Simulation summary

When a free-standing (110)-cut slab of CaF₂-type CeO2 (Fm-3m) containing 8 cation planes (double-sided H2O adsorption, 2 per side per 42 Å² cell) is calculated with r2SCAN+rVV10 (remark: not checked against measurements), the surface stress along the 5.43 Å cell edge (tensile positive) is -0.46 N/m and the abs. shear surface stress (along the 5.43 Å cell axis) is 0.04 N/m.